[HLE17] PSb₂Y₃(100) slab (I4/mmm), t_film = 10.5 Å: work function = 4.47 eV
[HSE12s] Rh₂Sn₃(112̄0) slab (P6₃/mmc), t_film = 8.3 Å: work function = 4.51 eV
[r2SCAN-L] TaW6 (I4/mmm), (001) surface, 11.1 Å film: work function = 4.11 eV
[r2SCAN] CaFe₂Si₂(101) slab (I4/mmm), t_film = 10.8 Å: work function = 4.55 eV
[r2SCAN+rVV10] TiMnIrZn (F-43m), (110) surface, 4.2 Å film (remark: doubtful): work function = 4.34 eV
[optB88-vdW] Ga₂Pt₄Sr(001) slab (P4₂/mnm), t_film = 4.0 Å: work function = 3.84 eV
[PBEsol] Fe₈Sn(001) slab (I4/mmm), t_film = 5.3 Å: work function = 4.68 eV
[r2SCAN+D3(BJ)] scandium monoxide(112̄0) slab (R3̄m), t_film = 13.1 Å: work function = 2.67 eV
[r2SCAN+D3(BJ)-ATM] Mg2SeI2, P substituting for Se in a sheet, 1 in 9: work function = 6.33 eV
[r2SCAN+D3(BJ)] Hf₃Se₆SnTe₂ (Cm), isolated sheet, 2-layer (remark: doubtful): work function = 5.56 eV
[HISS] AgPd₂Sc₂(100) slab (P4/mbm), t_film = 11.0 Å: work function = 3.64 eV
[vdW-DF-cx] Ge₃RuSr(100) slab (I4mm), t_film = 6.6 Å: work function = 3.63 eV
[r2SCAN] Al₃TaTi₂(010) slab (Cmmm), t_film = 11.9 Å: work function = 3.97 eV
[HSE03] CoGe₂Nb(101) slab (P4/nmm), t_film = 13.5 Å: work function = 4.74 eV
[HSE06] IrLaPtSi₂(100) slab (P4/nmm), t_film = 8.4 Å: work function = 4.22 eV
[WC] CHf₂Ni(110) slab (Cmcm), t_film = 9.8 Å: work function = 2.89 eV
[HSE12s] Ir₃Sc₄(0001) slab (R3̄m), t_film = 21.9 Å: work function = 2.90 eV
[LDA] Ti2W3, (0001) film, about 9 Å thick ({111} on the underlying cubic axes), with Al for the outermost Ti: work function = 4.70 eV
[LDA] CrRhTi₂(110) slab (P4/mmm), t_film = 10.6 Å (remark: doubtful): work function = 4.69 eV
[PBEsol] As₂PtY₂, thin (112̄0)-oriented layer, slab thickness of about 8 Å, indexed in the ordered cell, Pt atoms nearest the surface replaced with Ag: work function = 3.67 eV
[HSE06] As₂NbRh(100) slab (Pnma), t_film = 8.5 Å: work function = 4.71 eV
[HSE06] Au₃V(110) slab (P4/nmm), t_film = 4.4 Å: work function = 4.77 eV
[HSE06] Cl₅Fr₂OW(100) slab (I4mm), t_film = 14.3 Å: work function = 4.64 eV
[HISS] Rh₅W₄Zn(110) slab (P4/mmm), t_film = 7.8 Å: work function = 4.68 eV
[LDA] Pd₃Pt₄(010) slab (Immm), t_film = 9.8 Å: work function = 5.69 eV
[PBEsol] MnFeHfSi2 (I-4m2), (100) surface, 7.4 Å film: work function = 4.59 eV
[HSE06] TaWReS6, As substituting for S (next to 1 Re and 2 W) in a sheet, 1 in 30: work function = 5.91 eV
[LDA] B19 IrW(001) slab, t_film = 14.4 Å: work function = 5.43 eV
[LDA] Heusler GaNbNi₂(110) slab (Fm3̄m), t_film = 4.2 Å: work function = 4.82 eV
[r2SCAN] Ca₃Rh(100) slab (Pnma), t_film = 7.6 Å: work function = 2.67 eV
[HSE06] Rh₄ScZnZr₂(112̄0) slab (R3̄m), t_film = 11.2 Å: work function = 4.16 eV
[r2SCAN+SOC] CN₂Nb₂Zr(101̄0) slab (P3̄m1), t_film = 10.9 Å: work function = 4.08 eV